First-principles data

[WC] RhCo (space group P-6m2): density of states within about 0.4 eV of the Fermi level = 1.257 states/eV per atom, spin polarisation near the Fermi level = -15.69 %, largest spin moment on one atom = 1.828 μB
[rev-vdW-DF2] galena (PbS) (space group Fm-3m), +2.4% uniaxial strain along [001]: calculated band gap = 0.44 eV; vs experiment: unstrained PbS (Fm-3m): band gap 0.41 eV (bulk)
[PBE+D3] Ga2AlAs2Bi (space group I-4m2): volume = 26.2 Å³/atom
[PBEsol] BaTl2 (space group P63/mmc), (0001)-plane biaxial strain: +1.5%: volume = 33.6 Å³/atom
[PBE] ZrNbCN (space group P4/mmm), under biaxial strain of +1% in the (001) plane, other dimensions fixed: density of states within about 0.2 eV of the Fermi level = 0.383 states/eV per atom, mean Fermi velocity = 7.511 10⁵ m/s, energy relative to the unstrained cell = 4.504 meV/atom, mean in-plane stress, positive in tension = 6.277 GPa
[PET-OMat-S (machine-learned potential)] W2MoCrN4 (space group Cm): volume = 9.7 Å³/atom
[GFN1-xTB (tight binding)] Sn7Si (space group P3m1): volume = 32.6 Å³/atom
[PBE] GeInSbSe4 (space group I-4m2) (remark: doubtful: it includes the strain energy of another functional's geometry): formation energy = -0.20 eV/atom
[HSE06@PBE] GeSi2N4 (space group Cc), uniaxial [010] strain of +1%: calculated smallest direct gap = 4.753 eV
[r2SCAN] Na2WMn3O8 (space group C2/c): net magnetic moment = 0.93 μB/atom
[AM05] Ba2ZrTiO6 (space group Pmm2), (001)-plane biaxial strain: -0.75%: mean electron effective mass = 0.67 m_e
[PW91] H2TaNbO6 (space group C2/c): calculated smallest direct gap = 3.711 eV